Calculated properties

Calculations on an In atom (bonded to 4 O and 1 H; to 5 O without the defect; 2.32 Å from the defect) at an O vacancy holding one H (charge +1; as H on metal; the missing O was bonded to 2 In and 1 Ga; nearest metals Ga at 1.9 Å, In at 2.3 Å, In at 2.6 Å, Zn at 2.8 Å and In at 3.1 Å) in amorphous InGaZnO4 generated with a cooling rate of 270 K/ps with r2SCAN meta-GGA (remark: not checked against measurements; a learned potential made the glass; without the cell's charged background, about 0.2 eV higher per unit of positive charge; with the core hole its sign may differ) yield an initial-state contribution to the In 1s binding energy shift from the average over In atoms in the defect-free film of 0.61 eV and an initial-state In 1s core-level binding energy shift relative to the same atom in the defect-free structure of 0.46 eV.